cubic Rh<sub>2</sub>CuGe (Fm-3m, no. 225), neutral N interstitial defect (N<sub>i</sub>), pure-element reservoirs, 32-atom supercell by TPSS (remark: doubtful: it includes the strain energy of another functional's geometry) → formation energy E<sub>f</sub> 3.51 eV
Sn5Ge11 (P1), neutral Sn vacancy (site 1 of 5), 48-atom cell by r2SCAN → DOS within ~0.4 eV of E<sub>F</sub> 0.154 states/eV per atom
tetragonal Ta<sub>8</sub>Au (001) surface (I4/mmm, no. 139), t<sub>film</sub> = 3.4 Å by r2SCAN → surface energy σ 2.83 J m-2
triclinic ordered Sn<sub>0.3125</sub>Ge<sub>0.375</sub>Si<sub>0.3125</sub> (P1, no. 1), neutral missing Sn atom (VSn) (site 1 of 5), pure-element reservoirs, 32-atom supercell by r2SCAN (remark: doubtful) → formation energy E<sub>f</sub> 2.46 eV